| Formula | Space group | Case | Method | Remark | Result |
|---|---|---|---|---|---|
| HfZrO4 | Pc | La on Hf's site next to La on Zr's site, polar orthorhombic phase, Hf and Zr in alternate (001) planes, charge -1, spin 1/2, about C1 symmetry, nucleus: Hf with 7 O at 2.11 to 2.15 Å, 2.14 Å from the atom with the most spin | PBEsol on HSE06 geometries | this charge is never the stable one; the defect's images may have set the spin's place; the isotropic part lacks core polarization | isotropic ¹⁷⁷Hf hyperfine coupling a -13.4 MHz; axial ¹⁷⁷Hf hyperfine coupling b (A∥ = a + 2b) -0.35 MHz |
| non-crystalline In–Ga–Zn oxide with [In]:[Ga]:[Zn] = 2:1:2 | - | Zn atom (neighbours O at 1.91, 1.93 and 2.05 Å; H at 1.70 Å; nearest metal Zn at 2.52 Å; 1.7 Å from the defect) at an O vacancy holding one H (charge +1; as H on metal; the missing O was bonded to 1 In and 3 Zn; nearest metals Zn at 1.9 Å, Zn at 2.3 Å, Zn at 2.5 Å, In at 2.8 Å and Zn at 3.8 Å) | r2SCAN ΔSCF | not checked against measurements; a learned potential made the glass; without the cell's charged background, about 0.2 eV higher per unit of positive charge | core-level Zn 2p binding-energy shift (relative to its element's mean in the defect-free film) 0.36 eV |